Relaxed structures from a DFT study of these cases:
- the reaction Sc(CH3COO)2* + CH3COOH(g) → Sc(CH3COO)3* + H* (on O) at a top Sc atom (originally bonded to 5 O) on bare bixbyite Sc2O3(111)
- the reaction Sc(CH3COO)3* + 3 H* (on O) → Sc vacancy holding 3 H + Sc(CH3COO)3(g) at a top Sc atom (originally bonded to 5 O) on bare bixbyite Sc2O3(111)
- the reaction Sc* + 3 CH3COOH(g) → Sc vacancy holding 3 H + Sc(CH3COO)3(g) at a top Sc atom (originally bonded to 5 O) on bare bixbyite Sc2O3(111)
- the etch reaction 1/2 Sc2O3(s) + 3 CH3COOH(g) → Sc(CH3COO)3(g) + 1.5 H2O(g) of bulk Sc2O3 (Ia-3)
- a top Sc atom (originally bonded to 5 O) carrying 2 CH3COO (the surface has 2 H on its O atoms) on bare bixbyite Sc2O3(111)
- a top Sc atom (originally bonded to 5 O) carrying 3 CH3COO (the surface has 3 H on its O atoms) on bare bixbyite Sc2O3(111)

They can include metastable forms and reference structures, such as a clean host or a free molecule. Learned potentials proposed many of the starting structures, and made any amorphous part.

A slab (6 C, 12 H, 78 O and 48 Sc atoms), relaxed in r2SCAN+rVV10 with the first 34 atoms held:
144
Lattice="13.8763 0 0 6.9381 12.0172 0 0 0 27.5" pbc="T T F"
O 6.898 2.085 6
O 8.621 4.931 6
O 5.295 5.001 6
O 10.243 1.831 6.31
O 3.403 2.231 6.31
O 7.169 7.955 6.31
O 14.059 1.939 6.417
O 8.526 10.889 6.417
O 19.044 11.206 6.417
O 15.714 4.765 6.463
O 10.146 8.044 6.463
O 15.769 11.226 6.463
Sc 6.938 4.006 6.726
Sc 1.949 0.896 6.787
Sc 12.126 1.24 6.786
Sc 6.74 9.881 6.786
Sc 5.207 1.409 6.898
Sc 10.053 3.804 6.898
Sc 5.555 6.804 6.898
Sc 8.414 1.132 7.011
Sc 13.979 3.92 7.026
Sc 3.711 4.165 7.011
Sc 8.689 6.721 7.011
Sc 10.282 9.968 7.026
Sc 17.368 10.146 7.026
O 13.538 6.071 7.293
Sc 15.597 6.64 7.262
Sc 11.828 7.207 7.261
O 15.726 8.689 7.293
O 12.365 9.275 7.293
Sc 14.204 10.188 7.261
O 12.027 3.328 7.557
O 18.856 8.752 7.557
O 10.745 11.954 7.557
O 10.513 5.672 7.741
O 3.708 6.254 7.733
O 6.605 0.084 7.766
O 5.376 3.079 8.009
O 8.526 3.112 8.008
O 6.914 5.81 7.99
O 12.223 0.888 8.789
O 1.595 1.023 8.78
O 7.046 10.139 8.764
O 14.208 3.924 9.038
O 10.183 9.77 9.034
O 17.24 10.339 9.037
O 8.829 0.71 9.213
O 3.158 4.016 9.202
O 8.85 7.254 9.181
O 15.406 6.775 9.278
O 12.032 7.298 9.285
O 14.151 9.952 9.281
Sc 10.19 11.881 9.547
Sc 12.367 2.887 9.571
Sc 13.549 5.862 9.574
Sc 15.872 8.833 9.596
Sc 12.167 9.348 9.633
Sc 19.075 9.278 9.59
Sc 3.493 5.997 9.766
Sc 10.394 6.006 9.789
Sc 13.921 11.996 9.815
Sc 20.783 12.003 9.782
Sc 7.226 6.098 9.938
Sc 8.434 9.111 9.944
Sc 8.64 2.638 9.961
Sc 1.766 2.735 9.979
Sc 4.944 3.231 9.986
Sc 10.67 0.104 10.06
O 6.645 2.024 10.32
O 8.769 4.712 10.325
O 5.38 5.243 10.337
O 17.618 7.996 10.327
O 11.967 4.742 10.375
O 11.985 11.303 10.393
O 3.571 1.68 10.539
O 6.651 8.035 10.483
O 10.635 2.251 10.568
O 19.303 10.983 10.727
O 13.796 1.876 10.793
O 8.608 11.185 10.77
O 13.893 6.186 11.545
O 12.251 8.93 11.625
O 15.409 9.043 11.595
O 17.092 5.772 11.83
O 10.294 6.353 11.841
O 9.986 0.069 11.941
O 8.814 8.79 11.931
O 14.163 11.877 11.927
O 1.951 3.282 12.002
Sc 6.595 1.818 12.332
O 8.415 2.746 12.316
O 5.084 3.327 12.264
Sc 8.984 4.812 12.347
O 7.218 5.886 12.332
H 6.062 10.461 12.253
Sc 16.966 7.831 12.369
Sc 3.455 1.919 12.541
Sc 12.105 5.273 12.541
Sc 5.136 5.396 12.48
Sc 7.062 7.913 12.502
Sc 12.312 10.922 12.48
Sc 10.386 2.003 12.572
Sc 15.254 5.209 12.679
Sc 13.839 7.95 12.716
Sc 8.715 10.819 12.732
Sc 14.133 2.201 12.753
Sc 10.668 8.156 12.834
O 5.11 7.575 12.911
Sc 15.785 10.767 12.855
O 6.549 10.088 13.044
O 4.998 0.787 13.116
O 10.658 3.95 13.092
H 12.261 0.386 13.221
O 1.763 0.828 13.157
O 12.271 1.35 13.307
O 13.651 4.085 13.279
O 10.531 10.227 13.294
O 15.448 7.011 13.538
O 17.235 9.482 13.478
O 12.235 7.059 13.559
O 13.849 9.916 13.762
Sc 18.885 9.124 14.36
O 9.283 7.488 14.451
O 4.464 5.458 14.551
O 7.219 8.236 14.728
H 13.714 9.869 14.713
O 16.497 11.872 14.652
C 8.362 7.916 15.191
C 4.061 6.276 15.433
O 18.383 10.902 15.439
C 17.503 11.815 15.423
O 4.442 7.477 15.558
H 11.547 1.582 15.963
H 15.931 6.157 16.016
C 10.767 0.94 16.383
C 16.89 5.797 16.4
H 9.858 1.524 16.505
H 2.993 4.711 16.458
C 8.613 8.085 16.66
H 9.062 9.07 16.809
H 9.328 7.343 17.006
H 7.685 8.039 17.225
H 11.124 0.571 17.343
H 17.042 6.238 17.384

A slab (6 C, 12 H, 78 O and 48 Sc atoms), relaxed in r2SCAN+rVV10 with the first 34 atoms held:
144
Lattice="13.8763 0 0 6.9381 12.0172 0 0 0 27.5" pbc="T T F"
O 6.898 2.085 6
O 8.621 4.931 6
O 5.295 5.001 6
O 10.243 1.831 6.31
O 3.403 2.231 6.31
O 7.169 7.955 6.31
O 14.059 1.939 6.417
O 8.526 10.889 6.417
O 19.044 11.206 6.417
O 15.714 4.765 6.463
O 10.146 8.044 6.463
O 15.769 11.226 6.463
Sc 6.938 4.006 6.726
Sc 1.949 0.896 6.787
Sc 12.126 1.24 6.786
Sc 6.74 9.881 6.786
Sc 5.207 1.409 6.898
Sc 10.053 3.804 6.898
Sc 5.555 6.804 6.898
Sc 8.414 1.132 7.011
Sc 13.979 3.92 7.026
Sc 3.711 4.165 7.011
Sc 8.689 6.721 7.011
Sc 10.282 9.968 7.026
Sc 17.368 10.146 7.026
O 13.538 6.071 7.293
Sc 15.597 6.64 7.262
Sc 11.828 7.207 7.261
O 15.726 8.689 7.293
O 12.365 9.275 7.293
Sc 14.204 10.188 7.261
O 12.027 3.328 7.557
O 18.856 8.752 7.557
O 10.745 11.954 7.557
O 10.513 5.671 7.743
O 3.708 6.251 7.739
O 6.602 0.082 7.757
O 5.369 3.083 8.005
O 8.526 3.115 8.006
O 6.909 5.813 7.995
O 12.222 0.889 8.792
O 1.592 1.026 8.777
O 7.042 10.139 8.763
O 14.204 3.928 9.043
O 10.18 9.769 9.028
O 17.249 10.333 9.039
O 8.827 0.712 9.203
O 3.148 4.016 9.205
O 8.849 7.251 9.18
O 15.411 6.772 9.276
O 12.04 7.297 9.287
O 14.158 9.953 9.282
Sc 12.357 2.885 9.576
Sc 13.557 5.872 9.596
Sc 15.876 8.832 9.579
Sc 19.095 9.281 9.59
Sc 12.163 9.362 9.621
Sc 10.201 11.877 9.551
Sc 3.481 5.985 9.758
Sc 10.395 6.006 9.79
Sc 13.908 12.005 9.816
Sc 20.778 12.004 9.782
Sc 7.226 6.103 9.946
Sc 8.432 9.111 9.937
Sc 8.639 2.635 9.958
Sc 1.756 2.726 9.968
Sc 4.938 3.228 9.982
Sc 10.652 0.094 10.081
O 6.639 2.045 10.308
O 8.773 4.711 10.321
O 5.362 5.249 10.337
O 17.646 7.986 10.31
O 11.983 4.752 10.397
O 11.99 11.297 10.384
O 3.565 1.684 10.539
O 6.666 8.035 10.516
O 10.631 2.244 10.578
O 19.313 10.974 10.742
O 13.793 1.878 10.794
O 8.61 11.198 10.763
O 13.948 6.198 11.587
O 12.205 8.912 11.607
O 15.437 8.967 11.568
O 10.284 6.347 11.842
O 9.95 0.045 11.937
O 17.064 5.81 11.87
O 8.824 8.812 11.901
O 14.164 11.934 11.898
O 1.937 3.294 12
Sc 6.589 1.823 12.327
O 8.407 2.751 12.317
O 5.057 3.339 12.253
Sc 8.986 4.796 12.345
O 7.203 5.864 12.315
Sc 17.044 7.859 12.299
H 6.113 10.428 12.274
Sc 3.462 1.906 12.54
Sc 5.147 5.389 12.459
Sc 10.354 1.959 12.581
Sc 12.093 5.282 12.552
Sc 7.12 7.894 12.555
Sc 12.378 10.898 12.564
Sc 15.232 5.146 12.665
Sc 13.759 8.098 12.73
Sc 8.733 10.828 12.723
Sc 14.116 2.181 12.755
Sc 10.65 8.167 12.812
O 5.138 7.604 12.899
Sc 15.668 10.719 12.896
O 4.999 0.801 13.128
O 10.661 3.94 13.091
O 6.587 10.067 13.078
H 12.248 0.37 13.201
O 1.758 0.839 13.155
O 12.263 1.333 13.294
O 13.651 4.077 13.301
O 10.518 10.211 13.32
O 17.159 9.425 13.535
O 12.203 7.072 13.562
O 13.859 9.909 13.586
O 15.453 7.009 13.707
O 8.96 7.472 14.215
Sc 18.852 9.135 14.365
O 4.67 5.442 14.585
H 15.691 7.284 14.598
O 16.518 11.925 14.615
O 7.046 8.252 14.947
C 8.273 8.005 15.137
O 18.384 10.925 15.407
C 17.508 11.846 15.398
O 4.361 7.458 15.543
C 4.628 6.22 15.581
H 11.406 1.699 15.886
H 9.534 9.279 16.232
C 10.768 0.957 16.376
C 8.936 8.383 16.423
H 9.82 1.426 16.625
H 9.629 7.6 16.73
H 4.771 4.558 16.947
C 4.936 5.633 16.934
H 5.994 5.821 17.139
H 8.209 8.595 17.201
H 11.283 0.611 17.27
H 4.36 6.131 17.711

A slab (6 C, 12 H, 78 O and 48 Sc atoms), relaxed in r2SCAN+rVV10 with the first 34 atoms held:
144
Lattice="13.8763 0 0 6.9381 12.0172 0 0 0 27.5" pbc="T T F"
O 6.898 2.085 6
O 8.621 4.931 6
O 5.295 5.001 6
O 10.243 1.831 6.31
O 3.403 2.231 6.31
O 7.169 7.955 6.31
O 14.059 1.939 6.417
O 8.526 10.889 6.417
O 19.044 11.206 6.417
O 15.714 4.765 6.463
O 10.146 8.044 6.463
O 15.769 11.226 6.463
Sc 6.938 4.006 6.726
Sc 1.949 0.896 6.787
Sc 12.126 1.24 6.786
Sc 6.74 9.881 6.786
Sc 5.207 1.409 6.898
Sc 10.053 3.804 6.898
Sc 5.555 6.804 6.898
Sc 8.414 1.132 7.011
Sc 13.979 3.92 7.026
Sc 3.711 4.165 7.011
Sc 8.689 6.721 7.011
Sc 10.282 9.968 7.026
Sc 17.368 10.146 7.026
O 13.538 6.071 7.293
Sc 15.597 6.64 7.262
Sc 11.828 7.207 7.261
O 15.726 8.689 7.293
O 12.365 9.275 7.293
Sc 14.204 10.188 7.261
O 12.027 3.328 7.557
O 18.856 8.752 7.557
O 10.745 11.954 7.557
O 10.526 5.668 7.743
O 3.705 6.25 7.74
O 6.6 0.077 7.767
O 5.373 3.079 8.011
O 8.523 3.113 8.004
O 6.909 5.811 7.995
O 12.22 0.911 8.781
O 1.594 1.025 8.776
O 7.039 10.145 8.754
O 14.212 3.932 9.039
O 10.19 9.769 9.022
O 17.217 10.331 9.034
O 8.818 0.713 9.201
O 3.152 4.012 9.21
O 8.861 7.24 9.165
O 15.407 6.775 9.28
O 12.048 7.299 9.292
O 14.151 9.946 9.287
Sc 12.368 2.887 9.568
Sc 13.563 5.866 9.581
Sc 15.873 8.831 9.591
Sc 19.1 9.292 9.606
Sc 12.161 9.355 9.61
Sc 10.167 11.871 9.556
Sc 3.49 5.984 9.765
Sc 10.397 6.005 9.792
Sc 13.919 11.994 9.818
Sc 20.77 11.986 9.803
Sc 8.433 9.107 9.913
Sc 10.673 0.102 10.037
Sc 8.637 2.637 9.953
Sc 1.76 2.718 9.964
Sc 4.94 3.223 9.991
Sc 7.227 6.109 9.953
O 6.642 2.017 10.321
O 8.787 4.708 10.315
O 5.367 5.241 10.333
O 17.635 7.992 10.32
O 12.004 4.756 10.408
O 11.975 11.292 10.402
O 3.563 1.671 10.539
O 6.682 8.038 10.502
O 10.633 2.266 10.556
O 19.261 11.008 10.665
O 13.8 1.886 10.789
O 8.587 11.18 10.77
O 13.971 6.196 11.593
O 12.263 8.918 11.621
O 15.417 8.982 11.614
O 8.912 8.775 11.823
O 9.958 0.087 11.921
O 17.075 5.805 11.86
O 10.311 6.329 11.853
O 14.153 11.861 11.931
O 1.952 3.284 12.004
Sc 6.596 1.813 12.332
O 8.417 2.741 12.312
O 5.076 3.314 12.251
Sc 8.985 4.798 12.337
O 7.226 5.834 12.299
Sc 17.103 7.868 12.316
Sc 3.449 1.887 12.539
Sc 5.177 5.396 12.467
Sc 12.294 10.928 12.485
Sc 10.388 1.997 12.553
Sc 12.101 5.26 12.554
Sc 7.189 7.926 12.567
Sc 15.274 5.127 12.672
Sc 13.777 7.992 12.653
Sc 14.126 2.159 12.752
Sc 10.646 8.168 12.821
Sc 8.652 10.75 12.771
Sc 15.821 10.755 12.849
O 5.193 7.557 12.882
H 12.251 0.34 13.021
O 1.756 0.819 13.145
O 4.998 0.782 13.129
O 10.673 3.94 13.112
O 12.27 1.285 13.24
O 13.67 4.069 13.297
O 10.537 10.192 13.319
O 17.353 9.533 13.359
O 6.89 9.81 13.409
O 12.238 7.071 13.565
O 15.472 7.02 13.705
O 13.862 9.883 13.759
O 8.873 7.527 14.158
Sc 19.021 9.148 14.309
O 4.567 5.416 14.55
H 15.82 7.225 14.581
H 13.694 9.863 14.706
O 16.479 11.795 14.67
C 8.205 7.725 15.235
O 6.955 7.79 15.217
O 18.021 7.461 15.382
C 17.494 11.746 15.436
C 4.545 6.268 15.493
O 18.362 10.828 15.473
H 11.451 1.587 15.861
C 10.766 0.897 16.363
H 9.82 7.232 16.549
C 8.971 7.913 16.51
H 9.369 8.931 16.509
H 9.831 1.418 16.564
H 6 5.36 16.752
C 5 5.784 16.846
H 4.341 4.981 17.182
H 11.24 0.574 17.288
H 8.326 7.789 17.376
H 5.002 6.592 17.572

A slab (6 C, 12 H, 78 O and 48 Sc atoms), relaxed in r2SCAN+rVV10 with the first 34 atoms held:
144
Lattice="13.8763 0 0 6.9381 12.0172 0 0 0 27.5" pbc="T T F"
O 6.898 2.085 6
O 8.621 4.931 6
O 5.295 5.001 6
O 10.243 1.831 6.31
O 3.403 2.231 6.31
O 7.169 7.955 6.31
O 14.059 1.939 6.417
O 8.526 10.889 6.417
O 19.044 11.206 6.417
O 15.714 4.765 6.463
O 10.146 8.044 6.463
O 15.769 11.226 6.463
Sc 6.938 4.006 6.726
Sc 1.949 0.896 6.787
Sc 12.126 1.24 6.786
Sc 6.74 9.881 6.786
Sc 5.207 1.409 6.898
Sc 10.053 3.804 6.898
Sc 5.555 6.804 6.898
Sc 8.414 1.132 7.011
Sc 13.979 3.92 7.026
Sc 3.711 4.165 7.011
Sc 8.689 6.721 7.011
Sc 10.282 9.968 7.026
Sc 17.368 10.146 7.026
O 13.538 6.071 7.293
Sc 15.597 6.64 7.262
Sc 11.828 7.207 7.261
O 15.726 8.689 7.293
O 12.365 9.275 7.293
Sc 14.204 10.188 7.261
O 12.027 3.328 7.557
O 18.856 8.752 7.557
O 10.745 11.954 7.557
O 10.526 5.668 7.743
O 3.705 6.249 7.74
O 6.6 0.077 7.767
O 5.373 3.078 8.011
O 8.524 3.113 8.004
O 6.909 5.811 7.995
O 12.22 0.911 8.781
O 1.593 1.025 8.776
O 7.038 10.145 8.754
O 14.212 3.932 9.039
O 10.19 9.769 9.022
O 17.218 10.331 9.034
O 8.818 0.713 9.202
O 3.152 4.012 9.211
O 8.861 7.24 9.165
O 15.407 6.775 9.28
O 12.048 7.299 9.292
O 14.151 9.946 9.287
Sc 12.368 2.887 9.568
Sc 13.563 5.866 9.58
Sc 15.873 8.831 9.59
Sc 19.1 9.292 9.605
Sc 12.16 9.355 9.61
Sc 10.167 11.871 9.556
Sc 3.49 5.984 9.765
Sc 10.397 6.004 9.792
Sc 13.92 11.994 9.819
Sc 20.77 11.987 9.803
Sc 8.433 9.107 9.911
Sc 10.673 0.102 10.038
Sc 8.637 2.637 9.953
Sc 1.76 2.718 9.965
Sc 4.94 3.223 9.991
Sc 7.227 6.109 9.953
O 6.642 2.017 10.322
O 8.788 4.708 10.315
O 5.366 5.241 10.333
O 17.635 7.992 10.319
O 12.004 4.756 10.407
O 11.974 11.292 10.402
O 3.563 1.671 10.539
O 6.682 8.038 10.501
O 10.633 2.265 10.557
O 19.261 11.008 10.665
O 13.8 1.886 10.79
O 8.586 11.18 10.77
O 13.971 6.196 11.592
O 12.264 8.919 11.621
O 15.418 8.982 11.614
O 8.913 8.776 11.822
O 9.959 0.086 11.922
O 17.075 5.805 11.861
O 10.311 6.329 11.853
O 14.154 11.861 11.931
O 1.952 3.283 12.005
Sc 6.597 1.813 12.333
O 8.417 2.74 12.312
O 5.076 3.315 12.252
Sc 8.984 4.798 12.337
O 7.225 5.834 12.297
Sc 17.103 7.868 12.315
Sc 3.449 1.887 12.54
Sc 5.178 5.396 12.466
Sc 12.295 10.928 12.485
Sc 10.388 1.997 12.553
Sc 12.101 5.26 12.553
Sc 7.19 7.925 12.566
Sc 15.274 5.127 12.672
Sc 13.777 7.992 12.652
Sc 14.126 2.159 12.753
Sc 10.646 8.168 12.821
Sc 8.652 10.749 12.771
O 5.194 7.556 12.882
Sc 15.821 10.755 12.851
H 12.251 0.34 13.026
O 1.756 0.818 13.145
O 4.998 0.782 13.13
O 10.673 3.94 13.111
O 12.27 1.286 13.241
O 13.67 4.069 13.296
O 10.537 10.192 13.32
O 17.35 9.528 13.365
O 6.892 9.807 13.411
O 12.238 7.071 13.564
O 15.472 7.019 13.705
O 13.862 9.882 13.759
O 8.873 7.531 14.154
Sc 19.02 9.142 14.313
O 4.56 5.418 14.55
H 15.808 7.232 14.583
H 13.693 9.862 14.706
O 16.48 11.794 14.67
O 6.966 7.801 15.231
C 8.216 7.757 15.233
O 18.03 7.466 15.39
C 17.496 11.746 15.435
C 4.505 6.255 15.503
O 18.367 10.831 15.47
H 11.439 1.595 15.859
C 10.764 0.897 16.364
H 9.433 9.006 16.413
C 9.001 8.003 16.485
H 9.827 1.408 16.572
H 9.831 7.3 16.557
H 4.936 4.689 16.923
C 4.882 5.773 16.878
H 5.863 6.197 17.105
H 11.248 0.576 17.284
H 8.366 7.954 17.366
H 4.184 6.161 17.619

A slab (6 C, 12 H, 78 O and 48 Sc atoms), relaxed in r2SCAN+rVV10 with the first 34 atoms held:
144
Lattice="13.8763 0 0 6.9381 12.0172 0 0 0 27.5" pbc="T T F"
O 6.898 2.085 6
O 8.621 4.931 6
O 5.295 5.001 6
O 10.243 1.831 6.31
O 3.403 2.231 6.31
O 7.169 7.955 6.31
O 14.059 1.939 6.417
O 8.526 10.889 6.417
O 19.044 11.206 6.417
O 15.714 4.765 6.463
O 10.146 8.044 6.463
O 15.769 11.226 6.463
Sc 6.938 4.006 6.726
Sc 1.949 0.896 6.787
Sc 12.126 1.24 6.786
Sc 6.74 9.881 6.786
Sc 5.207 1.409 6.898
Sc 10.053 3.804 6.898
Sc 5.555 6.804 6.898
Sc 8.414 1.132 7.011
Sc 13.979 3.92 7.026
Sc 3.711 4.165 7.011
Sc 8.689 6.721 7.011
Sc 10.282 9.968 7.026
Sc 17.368 10.146 7.026
O 13.538 6.071 7.293
Sc 15.597 6.64 7.262
Sc 11.828 7.207 7.261
O 15.726 8.689 7.293
O 12.365 9.275 7.293
Sc 14.204 10.188 7.261
O 12.027 3.328 7.557
O 18.856 8.752 7.557
O 10.745 11.954 7.557
O 10.511 5.677 7.716
O 3.7 6.278 7.71
O 6.61 0.081 7.756
O 5.386 3.071 7.983
O 8.535 3.104 8.016
O 6.917 5.816 7.987
O 12.185 0.837 8.796
O 1.571 0.971 8.758
O 7.003 10.132 8.813
O 14.202 3.939 9.016
O 3.155 4.022 9.131
O 10.163 9.769 9.053
O 17.279 10.345 9.062
O 8.829 0.698 9.248
O 8.831 7.279 9.204
O 15.409 6.813 9.278
O 12.056 7.293 9.277
O 14.168 9.952 9.297
Sc 12.356 2.889 9.574
Sc 13.575 5.861 9.618
Sc 15.892 8.842 9.607
Sc 12.151 9.335 9.637
Sc 19.094 9.254 9.611
Sc 10.192 11.902 9.554
Sc 3.458 5.989 9.722
Sc 6.955 0.002 9.775
Sc 13.868 0.007 9.776
Sc 10.401 5.997 9.756
Sc 1.765 2.735 9.918
Sc 4.923 3.186 9.94
Sc 10.627 0.165 10.037
Sc 8.651 2.703 10.009
Sc 7.225 6.11 9.957
Sc 8.401 9.106 10.042
O 5.329 5.24 10.248
O 6.659 2.016 10.282
O 8.811 4.755 10.33
O 11.997 4.729 10.381
O 17.64 8.007 10.368
O 11.985 11.31 10.386
O 3.553 1.711 10.531
O 10.611 2.228 10.574
O 6.628 8.037 10.601
O 13.8 1.866 10.702
O 8.613 11.209 10.774
O 19.302 11.002 10.913
O 13.94 6.186 11.595
O 12.233 8.921 11.618
O 10.393 6.425 11.73
O 15.503 9.084 11.663
O 15.729 3.332 11.818
O 17.049 5.799 11.755
O 14.169 11.895 11.904
O 5.16 3.306 12.124
O 7.131 5.777 12.146
O 8.69 8.865 12.065
O 17.025 11.965 12.088
Sc 6.596 1.867 12.299
O 8.412 2.817 12.286
Sc 5.101 5.309 12.3
Sc 9.036 4.995 12.425
Sc 17.111 7.737 12.426
Sc 12.188 5.295 12.527
Sc 12.239 10.962 12.465
Sc 10.389 2.144 12.693
Sc 3.424 2.162 12.662
Sc 14.112 2.237 12.685
Sc 7.07 7.695 12.731
Sc 13.841 7.904 12.717
Sc 8.828 10.939 12.732
Sc 10.625 8.116 12.832
Sc 15.535 10.743 12.761
O 12.306 1.32 12.947
Sc 15.413 5.116 12.875
Sc 18.847 11.449 12.879
O 4.963 0.849 13.074
O 10.684 4.055 13.098
O 5.1 7.224 13.067
O 1.788 0.932 13.159
O 13.686 4.102 13.323
O 10.555 10.223 13.328
O 12.226 7.076 13.586
O 15.552 7.091 13.567
O 17.532 9.649 13.579
O 13.707 9.915 13.688
O 6.848 10.497 13.663
O 8.925 6.808 13.819
O 3.144 3.991 13.948
O 9.892 1.377 14.644
H 13.722 9.924 14.649
H 8.823 6.755 14.773
O 7.026 8.61 14.803
C 16.976 9.649 14.766
C 7.016 9.844 14.792
H 3.286 4.03 14.897
O 15.966 10.351 14.945
O 18.364 11.815 15.019
C 10.59 0.657 15.414
H 18.198 8.027 15.406
C 17.568 8.803 15.836
H 8.091 11.329 15.854
C 7.244 10.658 16.021
H 20.245 11.293 16.175
H 16.776 8.383 16.453
H 18.185 9.456 16.46
C 10.387 0.838 16.893
H 7.428 10.02 16.881
H 9.337 0.661 17.128
H 10.608 1.873 17.159
H 11.014 0.163 17.472

A slab (6 C, 12 H, 78 O and 48 Sc atoms), relaxed in r2SCAN+rVV10 with the first 34 atoms held:
144
Lattice="13.8763 0 0 6.9381 12.0172 0 0 0 27.5" pbc="T T F"
O 6.898 2.085 6
O 8.621 4.931 6
O 5.295 5.001 6
O 10.243 1.831 6.31
O 3.403 2.231 6.31
O 7.169 7.955 6.31
O 14.059 1.939 6.417
O 8.526 10.889 6.417
O 19.044 11.206 6.417
O 15.714 4.765 6.463
O 10.146 8.044 6.463
O 15.769 11.226 6.463
Sc 6.938 4.006 6.726
Sc 1.949 0.896 6.787
Sc 12.126 1.24 6.786
Sc 6.74 9.881 6.786
Sc 5.207 1.409 6.898
Sc 10.053 3.804 6.898
Sc 5.555 6.804 6.898
Sc 8.414 1.132 7.011
Sc 13.979 3.92 7.026
Sc 3.711 4.165 7.011
Sc 8.689 6.721 7.011
Sc 10.282 9.968 7.026
Sc 17.368 10.146 7.026
O 13.538 6.071 7.293
Sc 15.597 6.64 7.262
Sc 11.828 7.207 7.261
O 15.726 8.689 7.293
O 12.365 9.275 7.293
Sc 14.204 10.188 7.261
O 12.027 3.328 7.557
O 18.856 8.752 7.557
O 10.745 11.954 7.557
O 6.613 0.085 7.75
O 10.507 5.675 7.717
O 3.701 6.277 7.717
O 5.379 3.075 7.986
O 8.537 3.109 8.019
O 6.921 5.814 7.979
O 12.179 0.837 8.799
O 1.575 0.976 8.764
O 7.002 10.134 8.806
O 14.193 3.935 9.018
O 10.163 9.776 9.047
O 3.149 4.031 9.144
O 17.279 10.344 9.062
O 8.833 0.706 9.246
O 8.836 7.28 9.195
O 15.411 6.806 9.288
O 12.059 7.281 9.274
O 14.177 9.959 9.298
Sc 12.345 2.875 9.563
Sc 13.585 5.855 9.632
Sc 15.899 8.842 9.62
Sc 12.155 9.341 9.635
Sc 19.085 9.263 9.601
Sc 10.191 11.9 9.581
Sc 10.399 6.008 9.742
Sc 17.335 6.001 9.726
Sc 6.946 0.013 9.778
Sc 6.937 12.003 9.787
Sc 1.758 2.741 9.921
Sc 4.921 3.197 9.945
Sc 7.244 6.112 9.936
Sc 8.656 2.69 10.005
Sc 8.424 9.138 10.025
Sc 10.623 0.157 10.059
O 5.339 5.254 10.241
O 6.657 2.051 10.285
O 8.816 4.747 10.329
O 11.979 4.734 10.365
O 17.669 7.993 10.372
O 11.997 11.306 10.375
O 3.541 1.737 10.553
O 10.619 2.225 10.59
O 6.642 8.047 10.585
O 13.794 1.852 10.694
O 8.6 11.203 10.792
O 19.282 10.984 10.909
O 13.943 6.088 11.642
O 12.196 8.862 11.579
O 15.55 9.034 11.636
O 15.63 3.359 11.837
O 17.077 5.805 11.791
O 10.371 6.402 11.75
O 14.192 11.967 11.869
O 8.742 8.859 12.022
O 7.16 5.818 12.114
O 17.029 11.972 12.117
O 5.147 3.346 12.152
Sc 6.592 1.874 12.309
O 8.429 2.836 12.32
Sc 5.152 5.346 12.278
Sc 9.015 4.959 12.41
Sc 12.1 5.388 12.441
Sc 17.112 7.773 12.457
Sc 12.328 10.912 12.504
Sc 14.147 2.122 12.649
Sc 7.058 7.77 12.62
Sc 3.44 2.15 12.672
Sc 10.413 2.12 12.714
Sc 13.828 7.991 12.778
Sc 10.623 8.151 12.838
Sc 15.432 10.711 12.79
Sc 8.87 10.884 12.829
Sc 15.47 5.169 12.868
Sc 18.792 11.385 12.894
O 12.345 1.263 12.951
O 1.787 0.91 13.106
O 4.966 0.866 13.061
O 10.72 4.06 13.101
O 5.138 7.263 13.098
O 10.614 10.198 13.298
O 13.637 4.06 13.538
O 13.763 9.886 13.508
O 6.634 10.03 13.515
O 12.199 7.061 13.586
O 15.562 7.077 13.581
O 17.362 9.6 13.708
O 8.803 6.973 13.874
O 3.016 3.91 13.998
H 13.216 3.99 14.402
O 10.128 1.447 14.724
C 7.14 9.974 14.736
H 8.82 6.818 14.822
H 3.23 3.969 14.931
C 16.726 9.741 14.85
O 8.238 10.488 14.953
O 15.92 10.671 14.974
O 18.49 11.766 15.038
H 5.89 8.365 15.355
C 10.787 0.664 15.463
H 17.625 7.965 15.661
C 6.376 9.243 15.784
C 16.915 8.738 15.938
H 15.942 8.285 16.13
H 19.464 9.916 16.128
H 7.028 8.984 16.614
H 17.232 9.254 16.846
C 10.609 0.799 16.949
H 9.695 0.263 17.216
H 10.474 1.843 17.227
H 11.446 0.358 17.488

A molecule (6 C, 9 H, 6 O and 1 Sc atoms), relaxed in r2SCAN+rVV10:
22
pbc="F F F"
Sc 0.019 0.011 0.024
O -0.116 -1.802 -1.08
C -0.183 -1.126 -2.157
C -0.342 -1.806 -3.475
O -0.135 0.146 -2.091
H -1.399 -1.768 -3.748
H -0.034 -2.845 -3.413
H 0.214 -1.27 -4.242
O -1.985 0.489 0.548
C -1.835 -0.139 1.646
C -2.968 -0.265 2.607
O -0.71 -0.682 1.898
H -2.596 -0.385 3.622
H -3.634 0.591 2.524
H -3.534 -1.162 2.344
O 2.105 0.013 0.443
C 2.064 1.28 0.567
C 3.303 2.058 0.857
O 0.95 1.879 0.416
H 3.074 2.897 1.511
H 4.069 1.418 1.285
H 3.673 2.467 -0.086
